Simulation summary

- the reaction Ni(CO)4(g) + 2 O2(g) → Ni(s) + 4 CO2(g): ωB97M(2) with measured sublimation enthalpies (remark: the same calculation in ωB97M-V missed its lab check) change in enthalpy on reaction, ΔH, at 298 K -7.61 eV